| Formula | Symmetry | Case | Theory | Remark | Isotropic ¹³⁹La hyperfine coupling a [MHz] | Axial ¹³⁹La hyperfine coupling b (A∥ = a + 2b) [MHz] |
|---|---|---|---|---|---|---|
| hexagonal La2O3 | P-3m1 | Si dopant on a La site, charge 0, spin 1/2, about Cs symmetry, nucleus: La with 7 O at 2.35 to 2.76 Å, 4.06 Å from the atom with the most spin, mean of 2 alike | HSE06 | hardly checked against measurements for such a metal; this charge is never the stable one; probably depends on the cell's size; the orbital term is left out, and may be large; the isotropic part lacks core polarization | 12.9 | -0.23 |